DFT results

| crystal | space group | theory | remark | compression modulus [GPa] |
|---|---|---|---|---|
| tetragonal CdInGaSiAs4 | #82 | r2SCAN | - | 67 |
| rhombohedral CsScS2 | #160 | PBEsol | - | 50 |
| tetragonal Zr2Ni2GaSb | #122 | PBEsol | - | 139 |
| CaMgAgInSe4 | I-4 | N12 | - | 43 |
| orthorhombic In2Ga3AsSb4 | #44 | PBEsol | - | 50 |
| Y3SnGe3 | Cmcm | PET-MAD-S 1.6 (machine-learned potential) | - | 66 |
| monoclinic NaLiPdZnO4 | #10 | PBEsol | - | 109 |
| tetragonal ordered MgIn0.8Al0.2 | #123 | PET-OMat-S (machine-learned potential) | - | 40 |
| Nb4NiPt3 | Fmm2 | PET-OMat-S (machine-learned potential) | - | 206 |
| orthorhombic ordered AlP0.8Sb0.2 | #44 | PBEsol | - | 78 |
| trigonal AlSiCN | #156 | PBEsol | - | 210 |
| rhombohedral Ca3Cu7MgZn | #160 | r2SCAN | - | 72 |
| monoclinic Zn2In4SeS7 | #6 | MACE-MPA-0+D3(BJ) (machine-learned potential) | - | 50 |
| orthorhombic Cd3Zn2S2Te3 | #44 | PET-OMAD-S (machine-learned potential) | - | 51 |
| tetragonal Sc5PtNi4 | #123 | MACE-MPA-0 (machine-learned potential) | - | 113 |
| Y4SnSbSeS | P2/m | PET-OMat-S (machine-learned potential) | - | 64 |
| monoclinic Y6PSe3S2 | #12 | PBEsol | - | 90 |
| rhombohedral Mg2Pb2SnS5 | #160 | PBEsol | - | 66 |
| orthorhombic Ni8Sn2Sb | #71 | PBEsol | - | 173 |
| MgHg2ZnS4 | R3m | PBEsol | - | 62 |
| NbPd | P4/mmm | PBEsol | - | 215 |
| rhombohedral Cs3Rb2AuBiSb | #160 | HSE06 | - | 14 |
| orthorhombic VW3 | #71 | PET-OMAD-S (machine-learned potential) | - | 266 |
| rhombohedral BaSrZnAl | #160 | MACE-MPA-0 (machine-learned potential) | doubtful: it relaxed to a cell whose proportions differ from the given one's by over 8% | 15 |